{"compound": "single added water, H₂O or 2OH, in amorphous Ga–Zn–O (Ga:Zn = 5:1 at.)", "system": "at a site beside a void where it rests at charge 0 as a whole molecule, with O bonded to Ga at 2.05 Å, Fermi level at the conduction band minimum, against water vapour", "method": "HSE06 (relaxed in HSE06)", "remark": "a learned potential made the glass; not checked against measurements, and a related check on crystals missed; without dispersion; one site in one model; includes a lasting rearrangement of the glass", "formation energy (charge 0) [eV]": -0.32}
{"compound": "CH3CH2O adsorbed on Ru(0001) with a precoverage of 2.9 PF3 nm⁻²", "system": "in-plane cell area 1.02 nm²", "method": "optB88-vdW//rev-vdW-DF2", "remark": "the same calculation in rev-vdW-DF2 missed its lab check on clean surfaces", "formation energy (against CH4(g), H2O(g) and H2(g)) [eV]": 0.51, "change in adsorption energy from the clean surface (positive if weaker) [eV]": -0.11}
{"compound": "Si vacancy (V_Si) near the SiO2/4H-SiC(1-100) interface", "system": "1.9 Å into the 4H-SiC from interface 1, at a site bonded to 4 C, Fermi level at the VBM of 4H-SiC, against Si", "method": "HISS", "remark": "one site in one model; the defect moves or rebonds away from this site; a broken-symmetry spin state; not checked against measurements", "formation energy (charge 0) [eV]": 7.28}
{"compound": "SiH3SiHSiH3 on NiSi(111) with mixed Ni/Si termination and an iPr-dad precoverage of 0.6 per nm²", "system": "1.54 nm² cell, iPr-dad: 1,4-diisopropyl-1,4-diazabutadiene", "method": "rev-vdW-DF2", "remark": "this method missed its lab check on clean surfaces", "formation energy (against SiH4(g) and H2(g)) [eV]": -1.21}
{"compound": "fluorine substituting for oxygen in amorphous indium gallium zinc oxide (In:Ga:Zn = 1:3:2)", "system": "average over sites, Fermi energy at the conduction band bottom, with respect to ½F2 and ½O2", "method": "HISS", "remark": "a learned potential made the glass; not checked against measurements", "formation energy (charge +1) [eV]": 0.15}
{"compound": "AlH(N(CH3)3) adsorbed on Al-terminated NiAl(100)", "method": "optB88-vdW//rev-vdW-DF2", "remark": "the same calculation in rev-vdW-DF2 missed its lab check", "formation energy (against Al(s), CH4(g), NH3(g) and H2(g)) [eV]": 0.60}
{"compound": "OH on Ir(211) with 1.6 hfac nm⁻² preadsorbed", "system": "1.82 nm² cell, hfac: hexafluoroacetylacetonate", "method": "optB88-vdW//rev-vdW-DF2", "remark": "the same calculation in rev-vdW-DF2 missed its lab check on clean surfaces", "formation energy (against H2O(g) and H2(g)) [eV]": -0.69}
{"compound": "F_i in a-Ga-Zn-O (Ga:Zn = 1:5)", "system": "site where it relaxes to a fluoride ion in the -1 charge state, d(F–Ga) = 2.00 Å, d(F–Zn) = 2.04, 2.30 Å, EF = EC, μ_F = ½E(F2)", "method": "DFT (r2SCAN)", "remark": "a learned potential made the glass; not checked against measurements; one site in one model", "formation energy (charge -1) [eV]": -3.58}
{"compound": "oxygen vacancy (V_O) in the vicinity of the HfO2/GaAs(110) interface", "system": "4.2 Å into the amorphous HfO2 from interface 1, the upper (110) face of GaAs against HfO2, at a site bonded to 4 Hf, Fermi level at the VBM of GaAs, against O2 molecules", "method": "hybrid DFT (HSE06)", "remark": "one site in one model; includes a wider rearrangement of the stack; not checked against measurements", "formation energy (charge 0) [eV]": 6.21, "formation energy (charge -1) [eV]": 7.63}
{"compound": "Hf(HF)(NH)F3 adsorbate on the Hf/N-terminated HfN(100) facet", "method": "optB88-vdW//rev-vdW-DF2", "remark": "the same calculation in rev-vdW-DF2 missed its lab check", "formation energy (against Hf(s), HF(g), NH3(g) and H2(g)) [eV]": -10.16}
{"compound": "SiH2I adsorbed on Si-terminated TaSi2(10-12) precovered with 11.8 Si per nm²", "system": "1.53 nm² cell", "method": "rev-vdW-DF2", "remark": "this method missed its lab check on clean surfaces", "formation energy (against SiH4(g), HI(g) and H2(g)) [eV]": -1.71, "change in adsorption energy from the clean surface (positive if weaker) [eV]": 0.06}
{"compound": "amorphous InGaZnO4 containing an O_i defect", "system": "at a site where it rests at charge 0 as a peroxide ion, with O bonded to Ga at 2.04 Å, Zn at 2.16 Å, In at 2.27 Å, and O bonded to Ga at 2.06 Å, Ga at 2.15 Å, In at 2.42 Å, Fermi level at the conduction band minimum, against ½O2", "method": "HISS", "remark": "a learned potential made the glass; not checked against measurements, and a related check on crystals missed; one site in one model; includes a lasting rearrangement of the glass", "formation energy (charge -2) [eV]": -1.92}
{"compound": "SiH3SiH2 adsorbed on the Si-terminated NbSi2(10-12) surface precovered with 13.7 Si atoms/nm²", "system": "in-plane cell area 1.53 nm²", "method": "RPBE//rev-vdW-DF2", "remark": "the same calculation in rev-vdW-DF2 missed its lab check on clean surfaces; the layer has a lower arrangement that the search missed", "formation energy (against SiH4(g) and H2(g)) [eV]": -0.20}
{"compound": "Mo(CH3NCH2)(N(CH3)2)3 adsorbed on Mo/Si-terminated tetragonal MoSi2(110)", "method": "optB88-vdW//rev-vdW-DF2", "remark": "the same calculation in rev-vdW-DF2 missed its lab check", "formation energy (against Mo(s), CH4(g), NH3(g) and H2(g)) [eV]": 4.95}
{"compound": "SiCl2SiCl3 on Si-terminated tetragonal WSi2(112) with 4.8 preadsorbed N atoms per nm²", "system": "in-plane cell area 1.24 nm²", "method": "r²SCAN+rVV10//rev-vdW-DF2", "remark": "the same calculation in rev-vdW-DF2 missed its lab check on clean surfaces; the surface itself rearranges; the layer rearranges into a lower form than its reference", "formation energy (against HCl(g), SiH4(g) and H2(g)) [eV]": -5.35}
{"compound": "SiH3 adsorbed on Ru/Si-terminated CsCl-type RuSi(110) precovered with 2.1 tmm per nm²", "system": "0.97 nm² cell, tmm: trimethylenemethane", "method": "optB88-vdW//rev-vdW-DF2", "remark": "the same calculation in rev-vdW-DF2 missed its lab check on clean surfaces", "formation energy (against SiH4(g) and H2(g)) [eV]": -1.35, "change in adsorption energy from the clean surface (positive if weaker) [eV]": -0.14}